Calculated properties

## Al1 Co1 Ge1 [P4/nmm, no. 129], +1% equibiaxial strain in (110)
DFT (LDA) results
net magnetic moment μ: 0.12 Bohr magnetons per atom

## Cu3 In2 Sc2 [R-3m, no. 166]
MACE-MPA-0 (machine-learned potential) results
formation energy: -0.19 eV per atom

## Al2 Hg1 Se1 Te3 [P1, no. 1]
DFT (r2SCAN) results
formation energy: -0.56 eV per atom

## Co1 Ni2 Pd1 [R3m, no. 160], +1.2% equibiaxial strain in (0001)
PET-OMat-S (machine-learned potential) results
E(ε) − E(0): 3.939 meV per atom
average in-plane stress (tensile positive): 4.249 GPa